DFT results

gaseous MoCl3(NEt2)⁻ (quartet, anion of: trichloro(diethylamido)molybdenum) was studied in PBE0-D3(BJ)//ωB97X-D3(BJ), where its electronic energy of the doublet relative to the quartet equals 0.54 eV.
Within DFT-r2SCAN, an O atom (neighbours Ga at 2.00 Å (which has 6 O), Zn at 2.02 Å (4 O), In at 2.19 Å (5 O), In at 2.35 Å (5 O)) in amorphous In-Ga-Zn-O (In:Ga:Zn = 3:2:1) (defect-free, melt-quenched sample 2) (remark: not checked against measurements; a learned potential made the glass) is found to have an initial-state O 1s binding-energy shift (relative to its element's mean in the defect-free film) of -0.38 eV.
Within r2SCAN+rVV10, a C atom (in C6H7; bonded to 3 H and C) of reacted Pt(MeCp)Me3 (split into C8H13Pt (on Si) and CH3 (on Si)) on clean Si(100)-p(2×2) surface with asymmetric dimers (0.85 nm⁻² coverage) (remark: other products may be lower) is found to have a bond length C-H of 1.09 Å, a bond length C-C of 1.53 Å and a height above the adsorbate-free surface's top heavy atom of 1.6 Å.
Within transition-state theory on HSE06-D3(BJ)//r2SCAN+rVV10, the reaction O-Zr(NEtMe)3* + NH3 → O-Zr(NH2)(NEtMe)2* + HNEtMe (co-reactant's ligand exchange; following O-H* + Zr(NEtMe)4 → O-Zr(NEtMe)3* + HNEtMe; the grafted Zr is bonded to one O and one OH of the surface) on α-cristobalite SiO₂(101) terminated by 4.9 non-geminal single silanol groups per nm² (cell cross-section 1.63 nm² parallel to the surface) (remark: r2SCAN+rVV10 missed its lab check on barriers; a lower path may exist; the products lie above the transition state) is found to have a log10 of the rate of crossing the barrier in s⁻¹ (from the gas at 1 Torr, per free site, 100 °C) of 4.2, a log10 of the rate of crossing the barrier in s⁻¹ (from the gas at 1 Torr, per free site, 200 °C) of 3.7, a log10 of the rate of crossing the barrier in s⁻¹ (from the gas at 1 Torr, per free site, 300 °C) of 3.3, a log10 of the rate of crossing the barrier in s⁻¹ (from the gas at 1 Torr, per free site, 400 °C) of 3.1, a log10 of the rate constant of crossing the barrier in s⁻¹ (from the adsorbed state, 100 °C) of 5.0 and a log10 of the rate constant of crossing the barrier in s⁻¹ (from the adsorbed state, 200 °C) of 6.5.
Pt_Si in zincblende GeSi (ordered host, defect in charge state 0) was studied in DFT-r2SCAN (remark: rough, as its electronic state depends on the k-points), where its distance from Pt to Ge (the nearest Ge) equals 2.39 Å and its distance from Pt to Ge (the 2nd to 4th nearest Ge) equals 2.41 Å.
The ligand transfer F* + BCl3 → Cl* + BFCl2, which hands Cl to a top Al atom (originally bonded to 3 O and 3 F; already with 2 Cl in place of as many F) on (0001) surface of fluorinated α-Al₂O₃, 15.3 F atoms/nm² (simulation cell with a 1.37 nm² cross-section parallel to the surface) was studied in rev-vdW-DF2//r2SCAN+rVV10 (remark: not checked against measurements; a state may be metastable), where its reaction energy (from the separated reactants to the separated products, in the surface's lowest form found) equals 0.80 eV.
the reaction MoO₂Br₂* + H* → MoO₂Br* + HBr* on the Mo(110) surface was studied in harmonic transition-state theory on optB88-vdW//rev-vdW-DF2 (remark: the same calculation in rev-vdW-DF2 missed its lab check on barriers; only an estimate, as no saddle converged), where its log10 of the forward rate constant in s⁻¹ (200 °C, per site at unit coverages) equals -10.7, its log10 of the forward rate constant in s⁻¹ (300 °C, per site at unit coverages) equals -6.3 and its log10 of the forward rate constant in s⁻¹ (400 °C, per site at unit coverages) equals -3.2.
LaLuO₃ (perovskite) (relaxed to zero stress, Pnma symmetry, referred to the pseudocubic cell with a ≤ b ≤ c) was studied in r2SCAN+rVV10 (remark: not checked against measurements), where its mean bond angle at the anions that join octahedra equals 143.0 degrees and its largest deviation of a cell angle from 90° equals 1.7 degrees.
the gas-phase abstraction Cu(iPr-amd) + H → Cu(CH3CH(CH2)NC(CH3)NCH(CH3)CH3) + H2 (iPr-amd: N,N'-diisopropylacetamidinate) was studied in PW6B95-D3(BJ)//ωB97X-D3(BJ) (remark: the same calculation in ωB97M-V missed its lab check on transition metals' reaction enthalpies), where its reaction enthalpy at 298 K equals -46.2 kJ/mol.
Within RPBE//r2SCAN+rVV10, the etch step CF4(g) → CF3 (on 1 Hf and 1 O) + F (on 2 Hf) (CF4 breaking its C-F bond) on uncovered monoclinic HfO₂ (001) (simulation cell with a 1.06 nm² cross-section parallel to the surface) (remark: not checked against measurements; the surface is metastable, as it has a lower form) is found to have an adsorption energy before reaction (negative if bound) of 0.29 eV and a reaction energy (from the separated reactants to the product) of -1.60 eV.
A C atom (bonded to 3 H and Al) of intact adsorbed AlMeCl2 on bare NiAl(110) (coverage 1.08 per nm²) was studied in RPBE ΔSCF on r2SCAN+rVV10 geometries (remark: not checked against measurements), where its core-level C 1s binding-energy shift (relative to C bonded to 3 H and Al in gaseous AlMeCl2, after adding the adsorbate-free surface's work function) equals -2.57 eV.
Bᵢ in 4H-SiC was studied in DD-RSH-CAM (remark: a lower state may be missing; this method missed its lab check), where its transition level above valence band (+3/+2) equals 1.15 eV, its transition level below conduction band (+3/+2) equals 2.19 eV, its transition level above valence band (+2/+1) equals 1.56 eV, its transition level below conduction band (+2/+1) equals 1.77 eV, its transition level above valence band (+1/-1) equals 2.76 eV and its transition level below conduction band (+1/-1) equals 0.58 eV.
Y on Al's site at the coherent twin boundary on (111) in Al (space group Fm-3m) was studied in r2SCAN (VASP) (remark: this method missed its lab check; the reference site may not be converged; no larger than its uncertainty), where its change in the fault energy per 1% of sites (estimated for a dilute random solution) equals -4.9 mJ/m².
V_N in beta-Si₃N₄ (N site in a shell of 3 Si, mean radius 1.74 Å, charge states 0 and -1 with net moments of 1 μB and 0 μB respectively, the 0 state being metastable) was studied in DFT-HSE06 (remark: such values missed their lab check), where its emission width at 0 K (electron capture at charge 0) equals 0.60 eV and its emission width at 0 K (hole capture at charge -1) equals 0.60 eV.
the reaction CH3CHCH2* → CH3CHCH* + H* on Rh(111) was studied in rev-vdW-DF2, where its C-H distance in the transition state (breaking bond) equals 1.59 Å, its magnitude of the transition state's imaginary frequency (rigid slab) equals 781 cm-1, its net Bader charge on the adsorbate in the transition state equals -0.13 e and its zero-point correction to the forward barrier equals -0.17 eV.
Within ωB97X-D3(BJ), gaseous GeCl2(NEtMe) (name: dichloro(ethylmethylamido)germanium) is found to have a Ge-Cl distance (center to ligand) of 2.170 Å, a Ge-N distance of 1.828 Å, a Cl-Ge-Cl angle of 108 degrees, a smallest Cl-Ge-N angle of 105 degrees and a largest Cl-Ge-N angle of 106 degrees.
the Langmuir–Hinshelwood reaction between Al(N(CH₃)₂)2* and IrCl(CO)₃* yielding Al(N(CH₃)₂)2Cl* and Ir(CO)₃* on the Al/Ir-terminated IrAl(110) slab was studied in r2SCAN+rVV10//rev-vdW-DF2 (remark: this method puts whole depositions too far uphill), where its reaction energy (each species adsorbed separately) equals -0.75 eV.
Within DFT-PBEsol, Sc on Ir's site at the 1/2⟨110⟩ edge dislocation in Ir (space group Fm-3m) (Burgers vector 1/2⟨110⟩, line along ⟨112⟩, glide plane (111), one defect per 9.4 Å of line) (remark: the same calculation in r2SCAN missed its lab check in other metals) is found to have a binding energy to the dislocation (positive if they attract) of 0.95 eV.
amorphous gallium zinc oxide (2:1 Ga:Zn) with one O replaced by N (at an O site with original bond lengths of 1.81 and 1.88 Å (Ga–O) and 1.99 Å (Zn–O)) was studied in DFT-HSE06 (remark: a learned potential made the glass; not checked against measurements, and a related check on crystals missed; the RPA puts such levels lower in energy; one site in one model), where its transition level below conduction band (+1/-1) equals 1.32 eV.
An In atom (neighbours O at 2.10, 2.13, 2.25, 2.32 and 2.38 Å; nearest metal In at 3.32 Å; 4.0 Å from the defect) at an O vacancy (charge +2; the missing O was bonded to 4 In; nearest metals In at 2.1 Å, In at 2.2 Å, In at 2.3 Å, In at 2.3 Å and In at 3.4 Å) in a-InZnO (In:Zn = 5:1) was studied in HSE06 on r2SCAN geometries (remark: such values missed their lab check, which had only other elements; a learned potential made the glass; includes a lasting rearrangement of the glass), where its quadrupole coupling C_Q of ¹¹⁵In equals -246 MHz and its field-gradient asymmetry η equals 0.61.
Within r2SCAN+SOC + Boltzmann transport with a constant mean free path, LaIrSi₃ (space group #107) (geometry optimized at the r²SCAN level) (remark: not checked against measurements) is found to have a transverse orbital magnetoresistance Δρ/ρ (averaged over three axes, with field times mean free path at 100 T nm) of 0.79 %, a transverse orbital magnetoresistance Δρ/ρ (averaged over three axes, with field times mean free path at 1000 T nm) of 29 %, a longitudinal orbital magnetoresistance Δρ/ρ (averaged over three axes, with field times mean free path at 100 T nm) of 0.34 % and a longitudinal orbital magnetoresistance Δρ/ρ (averaged over three axes, with field times mean free path at 1000 T nm) of 11 %.
Within r2SCAN ΔSCF on r2SCAN+rVV10 geometries, a surface Cu atom (bonded to 9 Cu, and to Si of the adsorbate; 0.1 Å above the adsorbate-free surface's top heavy atom; one of 2 alike) beside the adsorbed product of the step SiMe3(NMe2) → SiMe3* + NMe2* on bare (111)-oriented copper surface (1.14 nm⁻² coverage) (remark: its lab check passed, but had no case like this; the product may have lower forms) is found to have a core-level Cu 2p3/2 binding energy (from the Fermi level, calibrated to one measured line) of 932.70 eV, a core-level Cu 2p3/2 binding-energy shift (relative to the substrate's own line) of -0.10 eV, an initial-state part of the Cu 2p3/2 shift (relative to the substrate's own line) of -0.14 eV and a final-state (screening) part of the Cu 2p3/2 shift (relative to the substrate's own line) of 0.04 eV.
Within r2SCAN ΔSCF on r2SCAN+rVV10 geometries, a B atom (bonded to 3 C) of gaseous trimethylborane (BMe3) (isolated-molecule calculation) is found to have a core-level B 1s binding energy (from the vacuum level, calibrated to one measured line) of 195.92 eV, a core-level B 1s binding-energy shift (relative to B bonded to 3 Cl in gaseous BCl3) of -4.06 eV, an initial-state part of the B 1s shift (relative to B bonded to 3 Cl in gaseous BCl3) of -4.73 eV and a final-state (screening) part of the B 1s shift (relative to B bonded to 3 Cl in gaseous BCl3) of 0.67 eV.
SiF_ads + H_ads -> HF_ads + Si_ads on CoSi₂(111) (Si-terminated) was studied in r2SCAN+rVV10//rev-vdW-DF2 (remark: the same calculation in rev-vdW-DF2 missed its lab check), where its activation barrier from the separately adsorbed reactants equals 2.69 eV.
Within r2SCAN+SOC + Boltzmann transport with a constant mean free path, Nb₅Ga₁₃ (space group #65) (r2SCAN-relaxed structure, c < a < b) (remark: not checked against measurements) is found to have a transverse orbital magnetoresistance Δρ/ρ (averaged over three axes, with field times mean free path at 100 T nm) of 3.1 %, a transverse orbital magnetoresistance Δρ/ρ (averaged over three axes, with field times mean free path at 1000 T nm) of 91 %, a longitudinal orbital magnetoresistance Δρ/ρ (averaged over three axes, with field times mean free path at 100 T nm) of 0.93 % and a longitudinal orbital magnetoresistance Δρ/ρ (averaged over three axes, with field times mean free path at 1000 T nm) of 16 %.
Within ωB97M-V/SMD//B3LYP-D4 with no outer waters, the aqueous equilibrium [Si(OH)4] + C6H6O2 ⇌ [Si(C6H5O2)(OH)3] + H2O (ligand, in any protonation state: catecholate) (remark: not checked against measurements, and ωB97M-V/SMD's mean absolute error on binding constants is 8.1 log units) is found to have a log10 of the equilibrium constant at 25 °C of -3.0 and a standard Gibbs energy of reaction at 25 °C of 17.3 kJ/mol.
Within LAK on r2SCAN geometries, an In atom (bonded to 6 O; 2.88 Å from the defect) at interstitial H (charge +1; as a hydroxyl; nearest metals In at 2.9 Å, In at 2.9 Å, In at 2.9 Å, In at 3.1 Å and In at 3.1 Å) in In₂O₃ in the amorphous state (remark: such values missed their lab check, which had only other elements; a learned potential made the glass) is found to have a quadrupole coupling C_Q of ¹¹⁵In of -201 MHz.
Within PBE0-D3(BJ) on r2SCAN+rVV10 geometries, one CH4 molecule in amorphous SiBCN containing 8 atomic percent hydrogen (modeled as Si₂₈B₂₄N₅₄C₈H₁₀) (remark: not checked against measurements; the glass is a bond-switching model; for the intact gas, which may also react with the glass; in some cells counted from a lower form of the glass) is found to have a barrier to diffusion (highest point of the easiest path through the glass, relative to the lowest site, median over 5 cells) of 2.12 eV.
An O atom (neighbours Ga at 1.85 Å (which has 4 O), In at 2.09 Å (5 O), In at 2.23 Å (5 O); 2.83 Å from the defect) at an O vacancy (charge +2; the missing O was bonded to 3 In and 1 Ga; nearest metals In at 2.2 Å, Ga at 2.2 Å, In at 2.4 Å, In at 2.9 Å and Zn at 3.5 Å) in InGaZnO₄ in the amorphous state was studied in LAK on r2SCAN geometries (remark: such values missed their lab check; a learned potential made the glass), where its quadrupole coupling C_Q of ¹⁷O equals -4.24 MHz and its field-gradient asymmetry η equals 0.56.
Within BEEF-vdW on rescaled rev-vdW-DF2 geometries, C in place of one Si atom in the top plane of the Si-terminated MnP-type RhSi(011) surface (crystal axes b, a, c in order of increasing length) (remark: the same calculation in rev-vdW-DF2 missed its lab check on pure metals) is found to have a substitution energy (C taken from gaseous CH4 minus 2 H2, Si returned to solid Si) of 4.15 eV and a segregation energy (from the like site 4.2 Å deep, negative if this site is favored) of -0.90 eV.
Within ωB97M-V//ωB97X-D3(BJ), Rh(acac)(CO) + CH₃OH → RhH(CH₃O)(acac)(CO) (oxidative addition, gas phase) (acac: acetylacetonate) (remark: this method missed its lab check on transition metals' reaction enthalpies; a species has a lower, rearranged form) is found to have a reaction enthalpy at 298 K of -27.9 kJ/mol, a Gibbs energy of reaction at 100 °C and 1 bar of 35.1 kJ/mol, a Gibbs energy of reaction at 200 °C and 1 bar of 52.3 kJ/mol, a Gibbs energy of reaction at 300 °C and 1 bar of 69.3 kJ/mol and a Gibbs energy of reaction at 400 °C and 1 bar of 86.2 kJ/mol.
Within DFT-HSE06, O_ad on free-standing puckered single-layer GeS (remark: the same atoms are lower as another defect; depends on the cell's size; not checked against measurements) is found to have a binding energy of the free neutral atom to the sheet (positive if bound) of 4.39 eV.